We ran rev-vdW-DF2 on Ru(CH3)Cp(CO)2 adsorbed on Ru(0001) precovered with 6.3 CH3 per nm² (1.59 nm² cell) (remark: the layer rearranges into a higher form than its reference, and a lower one may exist; the search may have missed a lower arrangement of the layer) and found that its shortest Ru-Ru bond length at the adsorbate/surface interface is 2.84 Å, its minimum bond length from adsorbed-species carbon to surface ruthenium is 2.09 Å, its minimum bond length from adsorbed-species oxygen to surface ruthenium is 2.13 Å, its maximum Ru–C bond distance in the adsorbate is 2.35 Å, its longest C-C bond length in the adsorbate is 1.45 Å and its C-O bond length of the adsorbed species is 1.26 Å.